triply charged cation [Ga(C2H8N2)2(H2O)2]³⁺ in water, octahedral, singlet, ligand bound by 4 amine N; ligand, in any protonation state: ethylenediamine; ωB97M-V/SMD//B3LYP-D4 with no outer waters; lowest Wiberg bond order from Ga to the ligand's amine N 0.44; highest Wiberg bond order from Ga to the ligand's amine N 0.46; lowest Wiberg bond order from Ga to water 0.35; highest Wiberg bond order from Ga to water 0.36